Computed values

r²SCAN run on Rh in Fm-3m, cleavage along a (111) plane doped with Mo at Rh sites, 4.0 Mo atoms/nm² (1 per 4 primitive surface cells), charge-neutral supercell, cleaved between atomic layers 2.19 Å apart (remark: this method missed its lab check; r2SCAN probably overstates the clean faces' magnetism) finished: change in the relaxed work of separation per Mo atom (its segregation energy from the crystal to the new surface, negative if it embrittles) = 0.44 eV, relative change in the relaxed work of separation (from the pure crystal's) = 6.2 %